formula & space group & functional & remark & result \\
\hline
AgKSe & P4/nmm, #129 & r²SCAN & - & elastic constant C44 10.85 GPa; Poisson's ratio (Hill average) 0.308; longitudinal speed of sound in a polycrystal 3.233 km/s; transverse speed of sound in a polycrystal 1.703 km/s; elastic Debye temperature 191.6 K \\
C$_{2}$MoSi & P$\bar{4}$m2, #115 & MACE-MPA-0 (machine-learned potential) & - & elastic constant C44 58.02 GPa; Poisson's ratio (Hill average) 0.305 \\
ZnTa2O6 & P42/mnm & MACE-MPA-0+D3(BJ) (machine-learned potential) & - & elastic constant C44 79.30 GPa; Poisson's ratio (Hill average) 0.307 \\
Ba4SrCa3Te8 & R-3m & PET-MAD-S 1.6 (machine-learned potential) & - & elastic constant C44 26.94 GPa; highest zone-centre vibration of the computed cell 183.0 cm⁻¹; energy of mixing from BaSrTe2 and BaCaTe2 in the R-3m structure 3.421 meV/atom; Poisson's ratio (Hill average) 0.258; longitudinal speed of sound in a polycrystal 3.604 km/s; transverse speed of sound in a polycrystal 2.057 km/s \\
Ni$_{2}$PdSc$_{3}$ & P4/mmm, #123 & PET-OMat-S (machine-learned potential) & - & elastic constant C44 45.40 GPa; Poisson's ratio (Hill average) 0.344; longitudinal speed of sound in a polycrystal 5.075 km/s; transverse speed of sound in a polycrystal 2.472 km/s; elastic Debye temperature 323.9 K \\
Ba2Ag3In6 & P-62m & PET-OMAD-S (machine-learned potential) & - & elastic constant C44 16.31 GPa; Poisson's ratio (Hill average) 0.336; longitudinal speed of sound in a polycrystal 3.046 km/s; transverse speed of sound in a polycrystal 1.515 km/s; elastic Debye temperature 168.9 K \\
AlCo$_{2}$Ti$_{2}$ & P4/mbm, #127 & MACE-MPA-0 (machine-learned potential) & - & elastic constant C44 58.41 GPa; Poisson's ratio (Hill average) 0.347; longitudinal speed of sound in a polycrystal 6.086 km/s; transverse speed of sound in a polycrystal 2.946 km/s; elastic Debye temperature 412.7 K \\
AlAu$_{2}$Hf & P6$_{3}$/mmc, #194 & MACE-MPA-0 (machine-learned potential) & - & elastic constant C44 46.93 GPa; Poisson's ratio (Hill average) 0.323; longitudinal speed of sound in a polycrystal 4.017 km/s; transverse speed of sound in a polycrystal 2.056 km/s; elastic Debye temperature 260.2 K \\
Mo$_{2}$NiRu$_{3}$ & P$\bar{6}$m2, #187 & r²SCAN & doubtful & elastic constant C44 101.4 GPa; Poisson's ratio (Hill average) 0.316; longitudinal speed of sound in a polycrystal 6.182 km/s; transverse speed of sound in a polycrystal 3.209 km/s; elastic Debye temperature 445.2 K \\
Ag$_{3}$CsP$_{2}$Rb$_{2}$ & R$\bar{3}$m, #166 & GGA-PBEsol & - & elastic constant C44 13.38 GPa; highest zone-centre vibration of the computed cell 312.7 cm⁻¹; Poisson's ratio (Hill average) 0.302; longitudinal speed of sound in a polycrystal 2.866 km/s; transverse speed of sound in a polycrystal 1.526 km/s; elastic Debye temperature 166.6 K \\
strontium nitride hydride (Sr$_{2}$NH) & P$\bar{3}$m1, #164 & PET-OMAD-S (machine-learned potential) & - & elastic constant C44 12.49 GPa; Poisson's ratio (Hill average) 0.243; longitudinal speed of sound in a polycrystal 4.082 km/s; transverse speed of sound in a polycrystal 2.377 km/s; elastic Debye temperature 293.9 K \\
CGe$_{2}$Mn$_{2}$Zr$_{2}$ & I4/mmm, #139 & MACE-MPA-0 (machine-learned potential) & - & elastic constant C44 64.91 GPa; Poisson's ratio (Hill average) 0.232; longitudinal speed of sound in a polycrystal 5.648 km/s; transverse speed of sound in a polycrystal 3.337 km/s; elastic Debye temperature 449.7 K \\
B$_{2}$Pt$_{3}$ & R$\bar{3}$c, #167 & PET-OMAD-S (machine-learned potential) & - & elastic constant C44 124.9 GPa; Poisson's ratio (Hill average) 0.353; longitudinal speed of sound in a polycrystal 4.697 km/s; transverse speed of sound in a polycrystal 2.238 km/s; elastic Debye temperature 326.5 K \\
Zn2SnGeP4 & I-4 & GGA-PBEsol & - & elastic constant C44 58.68 GPa; Poisson's ratio (Hill average) 0.258; longitudinal speed of sound in a polycrystal 5.605 km/s; transverse speed of sound in a polycrystal 3.199 km/s; elastic Debye temperature 383.6 K \\
V5Co8 & R-3m & PET-OMat-S (machine-learned potential) & - & elastic constant C44 77.50 GPa; Poisson's ratio (Hill average) 0.288; longitudinal speed of sound in a polycrystal 6.375 km/s; transverse speed of sound in a polycrystal 3.478 km/s; elastic Debye temperature 509.7 K \\
CoLaPdSb$_{2}$ & P4/nmm, #129 & MACE-MPA-0 (machine-learned potential) & - & elastic constant C44 27.00 GPa; Poisson's ratio (Hill average) 0.355; longitudinal speed of sound in a polycrystal 3.887 km/s; transverse speed of sound in a polycrystal 1.841 km/s; elastic Debye temperature 222.1 K \\
Mg3RuPd2In3 & P-62m & PET-OMat-S (machine-learned potential) & - & elastic constant C44 31.68 GPa; highest zone-centre vibration of the computed cell 232.4 cm⁻¹; Poisson's ratio (Hill average) 0.356; longitudinal speed of sound in a polycrystal 3.866 km/s; transverse speed of sound in a polycrystal 1.827 km/s; elastic Debye temperature 229.2 K \\
Mn4FePtNi4 & P4/m & PET-OMat-S (machine-learned potential) & - & elastic constant C44 94.47 GPa; Poisson's ratio (Hill average) 0.395; longitudinal speed of sound in a polycrystal 4.783 km/s; transverse speed of sound in a polycrystal 1.989 km/s; elastic Debye temperature 286.8 K \\
Ge$_{7}$Ta$_{10}$ & P$\bar{3}$1m, #162 & PET-MAD-S 1.6 (machine-learned potential) & - & elastic constant C44 78.80 GPa; Poisson's ratio (Hill average) 0.274; longitudinal speed of sound in a polycrystal 4.567 km/s; transverse speed of sound in a polycrystal 2.547 km/s; elastic Debye temperature 331.6 K \\
LiAuC2 & P-6m2 & PET-OMAD-S (machine-learned potential) & - & elastic constant C44 1.85 GPa; Poisson's ratio (Hill average) 0.303 \\
Ga$_{2}$MgTe$_{4}$ & I$\bar{4}$2m, #121 & MACE-MPA-0 (machine-learned potential) & - & elastic constant C44 16.60 GPa; Poisson's ratio (Hill average) 0.296; longitudinal speed of sound in a polycrystal 3.157 km/s; transverse speed of sound in a polycrystal 1.700 km/s; elastic Debye temperature 176.0 K \\
gallium niobate (GaNbO$_{4}$) & I4$_{1}$md, #109 & SevenNet-l3i5 (machine-learned potential) & - & elastic constant C44 76.08 GPa; Poisson's ratio (Hill average) 0.322; longitudinal speed of sound in a polycrystal 7.335 km/s; transverse speed of sound in a polycrystal 3.757 km/s; elastic Debye temperature 557.2 K \\
Ag$_{2}$NiZn$_{5}$ & I4/mmm, #139 & MACE-MPA-0 (machine-learned potential) & doubtful: it relaxed to a cell whose proportions differ from the given one's by over 8% & elastic constant C44 48.73 GPa; Poisson's ratio (Hill average) 0.344; longitudinal speed of sound in a polycrystal 3.972 km/s; transverse speed of sound in a polycrystal 1.935 km/s; elastic Debye temperature 264.5 K \\
CN$_{4}$Y$_{5}$ & R$\bar{3}$m, #166 & PET-OMat-S (machine-learned potential) & - & elastic constant C44 102.6 GPa; Poisson's ratio (Hill average) 0.222; longitudinal speed of sound in a polycrystal 7.018 km/s; transverse speed of sound in a polycrystal 4.196 km/s; elastic Debye temperature 559.5 K \\
As$_{2}$In$_{2}$Mg & P6$_{3}$/mmc, #194 & PET-OMat-S (machine-learned potential) & - & elastic constant C44 14.66 GPa; Poisson's ratio (Hill average) 0.308; longitudinal speed of sound in a polycrystal 3.727 km/s; transverse speed of sound in a polycrystal 1.965 km/s; elastic Debye temperature 221.8 K \\
AuBaMg$_{2}$Pt & I4mm, #107 & PET-MAD-S 1.6 (machine-learned potential) & - & elastic constant C44 26.10 GPa; Poisson's ratio (Hill average) 0.320; longitudinal speed of sound in a polycrystal 3.301 km/s; transverse speed of sound in a polycrystal 1.698 km/s; elastic Debye temperature 196.4 K \\
CoCuAl3 & R3m & EAM (force field) & - & elastic constant C44 33.73 GPa; Poisson's ratio (Hill average) 0.322; longitudinal speed of sound in a polycrystal 5.308 km/s; transverse speed of sound in a polycrystal 2.721 km/s; elastic Debye temperature 371.3 K \\
CaNi$_{4}$Si$_{2}$ & I4/mcm, #140 & PET-OMat-S (machine-learned potential) & - & elastic constant C44 21.04 GPa; Poisson's ratio (Hill average) 0.379; longitudinal speed of sound in a polycrystal 5.808 km/s; transverse speed of sound in a polycrystal 2.563 km/s; elastic Debye temperature 360.7 K \\
NbRh3In2 & P4/mmm & MACE-MPA-0 (machine-learned potential) & - & elastic constant C44 75.52 GPa; Poisson's ratio (Hill average) 0.322; longitudinal speed of sound in a polycrystal 4.728 km/s; transverse speed of sound in a polycrystal 2.421 km/s; elastic Debye temperature 315.7 K \\
CdMgSeTe & R3m, #160 & PET-MAD-S 1.6 (machine-learned potential) & - & elastic constant C44 14.09 GPa; Poisson's ratio (Hill average) 0.337; longitudinal speed of sound in a polycrystal 3.684 km/s; transverse speed of sound in a polycrystal 1.827 km/s; elastic Debye temperature 194.8 K \\
SrMnSi & P4/nmm & r²SCAN & - & elastic constant C44 16.90 GPa; largest spin moment on one atom 2.716 μB \\
Cu$_{2}$NiSi & I$\bar{4}$m2, #119 & MACE-MPA-0 (machine-learned potential) & - & elastic constant C44 84.79 GPa; Poisson's ratio (Hill average) 0.344; longitudinal speed of sound in a polycrystal 5.670 km/s; transverse speed of sound in a polycrystal 2.763 km/s; elastic Debye temperature 410.9 K \\